rhombohedral ordered Cd0.75Hg0.25S0.5Se0.5 (R3m) was studied in DFT (LDA), where its computed smallest direct gap equals 0.153 eV.
monoclinic SiSe2 (silicon diselenide) (P2_1/c) was studied in evGW0@r2SCAN, where its computed smallest direct gap equals 4.022 eV.
tetragonal AgZnPO4 (silver zinc phosphate) (I-4) was studied in DFT-HSE06, where its computed smallest direct gap equals 4.412 eV.
LuBiO4 (P21/c) (-0.5% uniaxial strain along [001]) was studied in PBE0, where its computed smallest direct gap equals 3.176 eV.